DFT results

Compound	Functional	Remark	Result
Sb3Al on amorphous Al2O3	r²SCAN with HSE06 band edges	a learned potential made the glass; doubtful	barrier height ΦBp 4.07 eV
Ag3Sn on top of amorphous ZrO2	r²SCAN with HSE06 band edges	a learned potential made the glass; doubtful	barrier height ΦBp 3.73 eV
SnF4(001) with a WSe2(0001) overlayer	r²SCAN+rVV10	-	W_sep 0.242 J m-2; smallest cross-interface atomic separation 3.09 angstrom; interface dipole (ID) -2.00 eV
Fm-3m ZrC(100) on P212121 BaGeO3(001)	r²SCAN+rVV10	-	smallest cross-interface atomic separation 2.27 angstrom; interface dipole (ID) 2.30 eV